Computed values

a-InGaZnO₄ cooled at a rate of 3 × 10¹² K/s, Ga atom (bonded to 4 O; 3.40 Å from the defect) at an O vacancy holding one H (charge -1; as H on metal; the missing O was bonded to 1 In, 1 Ga and 2 Zn; nearest metals Zn at 1.3 Å, Ga at 1.9 Å, Zn at 1.9 Å, In at 2.6 Å and Ga at 3.2 Å)
functional: r2SCAN
remark: such values missed their lab check; a learned potential made the glass; it may ionize in a larger cell; metals trap two of the electrons, and in HSE06 such forms are almost never as stable as charge +1
quadrupole coupling C_Q of ⁷¹Ga: 10.8 MHz
field-gradient asymmetry η: 0.68

aqueous In(OH)2(H2O)-OZn(OH)(H2O)2, before any attack on the bond shown by the dash
functional: ωB97M-V/SMD//B3LYP-D4
In-O Wiberg bond order (bond to the leaving group): 0.43
intrinsic atomic orbital charge on the central In: 1.64 e
intrinsic atomic orbital charge on the leaving O: -1.03 e
HOMO energy: -10.295 eV
LUMO energy (may be a diffuse state): 0.027 eV